Computed values

r²SCAN+U run on CrMnY2O6 (P21/c), at 600 kelvin finished: cutoff frequency for 50% of the phonon heat transport in 100 nm grains = 89 cm⁻¹, cutoff frequency for 90% of the phonon heat transport in 100 nm grains = 335 cm⁻¹
r²SCAN run on HgCaO2 (R-3m), at 300 kelvin finished: cutoff frequency for 50% of the phonon heat transport in 100 nm grains = 83 cm⁻¹, cutoff frequency for 90% of the phonon heat transport in 100 nm grains = 212 cm⁻¹
r²SCAN run on ZnF2 (Pbcn), at 300 K finished: cutoff frequency for 50% of the phonon heat transport in 100 nm grains = 83 cm⁻¹, cutoff frequency for 90% of the phonon heat transport in 100 nm grains = 242 cm⁻¹
r²SCAN run on Ba2PN3 (P-1), at 600 kelvin finished: cutoff frequency for 50% of the phonon heat transport in 100 nm grains = 55 cm⁻¹, cutoff frequency for 90% of the phonon heat transport in 100 nm grains = 726 cm⁻¹
r²SCAN run on GaN (P42/mnm), at 300 kelvin finished: cutoff frequency for 50% of the phonon heat transport in 100 nm grains = 149 cm⁻¹, cutoff frequency for 90% of the phonon heat transport in 100 nm grains = 247 cm⁻¹
r²SCAN run on Mg2MnCr3S8 (R-3m), at 300 K finished: cutoff frequency for 50% of the phonon heat transport in 100 nm grains = 75 cm⁻¹, cutoff frequency for 90% of the phonon heat transport in 100 nm grains = 218 cm⁻¹
r²SCAN+rVV10 run on CaYAgTe3 (Pnma), at 300 K finished: cutoff frequency for 50% of the phonon heat transport in 100 nm grains = 31 cm⁻¹, cutoff frequency for 90% of the phonon heat transport in 100 nm grains = 110 cm⁻¹
r²SCAN run on Mg2CaS3 (P-3m1), at 300 kelvin finished: cutoff frequency for 50% of the phonon heat transport in 100 nm grains = 142 cm⁻¹, cutoff frequency for 90% of the phonon heat transport in 100 nm grains = 255 cm⁻¹
r²SCAN run on beta-CeS2, at 300 kelvin finished: cutoff frequency for 50% of the phonon heat transport in 100 nm grains = 63 cm⁻¹, cutoff frequency for 90% of the phonon heat transport in 100 nm grains = 135 cm⁻¹
r²SCAN+U run on UB4O8 (C2/c), at 600 kelvin finished: cutoff frequency for 50% of the phonon heat transport in 100 nm grains = 185 cm⁻¹, cutoff frequency for 90% of the phonon heat transport in 100 nm grains = 649 cm⁻¹
r²SCAN run on Ca4As2S (I-42d), at 300 kelvin finished: cutoff frequency for 50% of the phonon heat transport in 100 nm grains = 72 cm⁻¹, cutoff frequency for 90% of the phonon heat transport in 100 nm grains = 183 cm⁻¹
r²SCAN+rVV10 run on ordered Hg0.2Cd0.8Se (R3m), at 300 kelvin finished: cutoff frequency for 50% of the phonon heat transport in 100 nm grains = 41 cm⁻¹, cutoff frequency for 90% of the phonon heat transport in 100 nm grains = 101 cm⁻¹